Simulation summary

a-Si3N4 (F: 4.3 nm⁻², NH: 4.3 nm⁻²), reaction Hf(NEtMe)4 → Hf(NEtMe)3* + NEtMe* (opening one of the surface's Si-N bonds; Hf(NEtMe)4 = tetrakis(ethylmethylamido)hafnium), slab cell with a surface area of 1.16 nm²
functional: rev-vdW-DF2//r2SCAN+rVV10
remark: not checked against measurements; its edge-sharing tetrahedra may be unusually reactive; one patch of a glass that a learned potential made; the slab has a lower form
reaction energy (from the separated reactants to the adsorbed products): -1.29 eV

a-HfO2 with a surface OH coverage of 6.7 per nm², reaction O-H* + Hf(NMe2)4 → O-Hf(NMe2)3* + HNMe2 (Hf(NMe2)4 = tetrakis(dimethylamido)hafnium) at a full inhibitor layer of butanoic acid (bound by nPrCOOH + OH* → C4H7O2* + H2O; 5.0 per nm²), less one molecule per cell,, slab cell with a surface area of 1.19 nm²
functional: rev-vdW-DF2//r2SCAN+rVV10
remark: not checked against measurements; a surface atom is drawn up, over an unknown barrier; one patch of a glass that a learned potential made
reaction energy (from the separated reactants to the adsorbed products): -0.39 eV
reaction energy (from the separated reactants to the separated products): -0.10 eV

amorphous MoO3, OH coverage 4.1 nm⁻² (native MoOx model), reaction O-H* + MoO2Cl2 → O-MoO2Cl* + HCl at a full inhibitor layer of acetic acid (bound by AcOH + OH* → C2H3O2* + H2O; 4.1 per nm²), less one molecule per cell,, slab cell with a surface area of 1.46 nm²
functional: rev-vdW-DF2//r2SCAN+rVV10
remark: not checked against measurements; a structure isn't fully relaxed; one patch of a glass that a learned potential made; the reference layer relaxed to a lower form
reaction energy (from the separated reactants to the separated products): -0.01 eV

0.25 ML O(hcp)/Ru(0001) in the (2×2) phase, reaction [C6H6N]* + MoCl5 → Cl* + [C6H6N]MoCl4* at a full inhibitor layer of aniline (bound by aniline → C6H6N* + ½ H2; 4.0 per nm²), slab cell with a surface area of 1.76 nm²
functional: rev-vdW-DF2//r2SCAN+rVV10
remark: not checked against measurements
reaction energy (from the separated reactants to the adsorbed products): -1.01 eV

hydroxylated h-La2O3(0001) with 10.0 OH nm⁻², reaction MoO2Cl2 → MoO2Cl* + Cl* at a full inhibitor layer of butanethiol (bound by BuSH + OH* → C4H9S* + H2O; 5.8 per nm²), slab cell with a surface area of 1.20 nm²
functional: HSE06-D3(BJ)//r2SCAN+rVV10
remark: not checked against measurements; includes a rearrangement of the surface; other bonds change too; the slab has a lower form; the surface has many forms, and lower ones may exist
reaction energy (from the separated reactants to the adsorbed products): 0.84 eV

a-SiO2 with a surface OH coverage of 4.1 per nm², reaction O-[C3H9Si]* + Ni(dmap)2 → O-Ni(dmap)* + [C3H9Si]dmap (Ni(dmap)2 = bis(1-dimethylamino-2-propoxo)nickel) at a full inhibitor layer of (dimethylamino)trimethylsilane (bound by SiMe3(NMe2) + H* → SiC3H9* + C2H7N; 2.8 per nm²), less one molecule per cell,, slab cell with a surface area of 1.45 nm²
functional: r2SCAN+rVV10
remark: not checked against measurements; its electronic state is in doubt; one patch of a glass that a learned potential made; the slab has a lower form
reaction energy (from the separated reactants to the adsorbed products): 1.29 eV

bare W(110), reaction Mo(cht)(CO)3 → C10H7MoO3* + H* (by C-H scission; Mo(cht)(CO)3 = tricarbonyl(cycloheptatriene)molybdenum) at a full inhibitor layer of butanal (bound by butanal → C4H7O* + ½ H2; 4.0 per nm²), 1.48 nm² cell
functional: r2SCAN+rVV10
remark: not checked against measurements; a product has no bond to the surface, and might desorb
reaction energy (from the separated reactants to the adsorbed products): -0.24 eV

TiN(111) ending in a complete oxygen layer at the would-be nitrogen sites, with every third O atom bonded to H, reaction O-H* + Ru(C6H6)(chd) → O-Ru(chd)(C6H6·H)* (Ru(C6H6)(chd) = (benzene)(1,3-cyclohexadiene)ruthenium), slab cell with a surface area of 0.93 nm²
functional: r2SCAN+rVV10
remark: not checked against measurements
reaction energy (from the separated reactants to the adsorbed products): 0.70 eV

Si(100)-(2×1), with one NH2 and one H on each dimer, and every NH2 on the same side of the row, reaction N-H* + Hf(NMe2)4 → N-Hf(NMe2)3* + HNMe2 (Hf(NMe2)4 = tetrakis(dimethylamido)hafnium) at a full inhibitor layer of butanethiol (bound by BuSH + NH2* → C4H9S* + NH3; 3.4 per nm²), less one molecule per cell,, 1.18 nm² cell
functional: r2SCAN+rVV10
remark: not checked against measurements
reaction energy (from the separated reactants to the adsorbed products): -0.42 eV

bare Co(0001) slab, reaction Ru(PhEt)(Et-chd) → Ru(Et-chd)* + PhEt* (Ru(PhEt)(Et-chd) = (1-ethyl-1,4-cyclohexadiene)(ethylbenzene)ruthenium), slab cell with a surface area of 1.47 nm²
functional: rev-vdW-DF2//r2SCAN+rVV10
remark: not checked against measurements
reaction energy (from the separated reactants to the adsorbed products): -2.40 eV

hydroxylated monoclinic ZrO2(-111) with 4.5 bridging OH nm⁻², reaction [C2H3O2]* + HfCl4 → Cl* + [C2H3O2]HfCl3* at a full inhibitor layer of acetic acid (bound by AcOH + OH* → C2H3O2* + H2O; 4.5 per nm²), less one molecule per cell,, slab cell with a surface area of 1.33 nm²
functional: ωB97M-V//r2SCAN+rVV10
remark: not checked against measurements; in the adsorbed product the ligand only bridges to the surface
reaction energy (from the separated reactants to the adsorbed products): -2.88 eV

bare Mo(110) slab, reaction AlCl3 → AlCl2* + Cl* at a full inhibitor layer of butanethiol (bound by BuSH → C4H9S* + ½ H2; 5.9 per nm²), slab cell with a surface area of 1.54 nm²
functional: r2SCAN+rVV10
remark: not checked against measurements; other bonds change too; the inhibitors move aside, over an unknown barrier
reaction energy (from the separated reactants to the adsorbed products): -0.62 eV

wurtzite CoO(0001) with 5.7 bridging OH per nm² (a model of cobalt's native oxide), reaction MoCl5 → MoCl4* + Cl* at a full inhibitor layer of butylphosphonic acid (bound by BuPO3H2 → PC4H10O3* + H*; 2.8 per nm²), 1.40 nm² cell
functional: r2SCAN+rVV10
remark: not checked against measurements; a product has no bond to the surface, and might desorb; other bonds change too
reaction energy (from the separated reactants to the adsorbed products): -2.13 eV

bare Cu(111) slab, reaction [C2H4S2]H* + Ru(EtCp)2 → [C2H4S2]Ru(EtCp)* + EtCpH (Ru(EtCp)2 = bis(ethylcyclopentadienyl)ruthenium) at a full inhibitor layer of 1,2-ethanedithiol (bound by ethanedithiol → C2H5S2* + ½ H2; 6.1 per nm²), less one molecule per cell,, slab cell with a surface area of 1.48 nm²
functional: r2SCAN+rVV10
remark: not checked against measurements; the reference layer relaxed to a lower form
reaction energy (from the separated reactants to the adsorbed products): -0.47 eV
reaction energy (from the separated reactants to the separated products): 1.64 eV

a-Al2O3 with a surface OH coverage of 7.2 per nm², reaction C7H5O2* + H* → PhCOOH at a full inhibitor layer of benzoic acid (bound by PhCOOH + OH* → C7H5O2* + H2O; 4.5 per nm²), slab cell with a surface area of 1.11 nm²
functional: HSE06-D3(BJ)//r2SCAN+rVV10
remark: r2SCAN+rVV10 missed its lab check on layers' densities and losses; one patch of a glass that a learned potential made; the slab has a lower form
reaction energy (to the adsorbed products): 1.10 eV
reaction energy (to the separated products): 1.53 eV
desorption energy of the gaseous product: 0.43 eV

theta-TaN(0001), NH-terminated, with NH filling all sites of the next N layer, reaction N-H* + MoO2Cl2 → N-MoO2Cl* + HCl, slab cell with a surface area of 0.89 nm²
functional: rev-vdW-DF2//r2SCAN+rVV10
remark: not checked against measurements; a structure isn't fully relaxed; its electronic state is in doubt
reaction energy (from the separated reactants to the adsorbed products): -1.12 eV
reaction energy (from the separated reactants to the separated products): -0.83 eV
desorption energy of the gaseous product: 0.29 eV